According to r²SCAN, CaScLiS3 in C2/m has a V/N of 19.4 Å3/atom.
According to PBEsol, BeHg2ZnTe4 in R3m (remark: without LO-TO splitting) has a highest optical phonon frequency at Γ of 458 cm^-1.
According to r²SCAN, Mg3RhAg2 in P4/mmm has an elastic constant C33 of 97.44 GPa, an elastic constant C44 of 60.74 GPa, a Hill-averaged Poisson ratio of 0.281, a longitudinal sound velocity vl (polycrystalline) of 4.679 km s⁻¹, an aggregate shear-wave velocity VS of 2.584 km s⁻¹ and a Debye temperature from elastic wave velocities of 334.4 K.
At the revTPSS level, TaNTe in R-3m (remark: doubtful: it includes the strain energy of another functional's geometry) shows a formation energy per atom of -0.72 eV per atom.
According to TASK, LaScCu2O2Te2 in P4mm has a computed Eg^dir of 1.642 eV.
At the PET-OMat-S (machine-learned potential) level, LaAg3Si in I4mm (remark: without LO-TO splitting) shows a highest optical phonon frequency at Γ of 289 cm^-1.
According to r²SCAN, V4GaGe in P4/mmm ((001) plane strained biaxially by +1%) has a wavenumber of the lowest-lying optical phonon at the Brillouin zone centre (negative if imaginary) of 131.4 cm^-1.
According to r2SCAN+SOC, AuInAt4 in I-4 (on the lattice of AgInAt4) has a computed energy band gap of 0.37 eV.
At the HSE06 level, KPbIrH6 in P3m1 shows a computed energy band gap of 2.76 eV.
According to SevenNet-0+D3(BJ) (machine-learned potential), ZnBi2Te in R3m has a V/N of 33.5 Å3/atom.
According to r2SCAN+SOC, La2Pt2SbAs in C2/m has a formation energy per atom of -1.37 eV per atom.
According to SevenNet-l3i5 (machine-learned potential), YNiHgSn2 in I-4m2 has a wavenumber of the lowest-lying optical phonon at the Brillouin zone centre (negative if imaginary) of -49.74 cm^-1.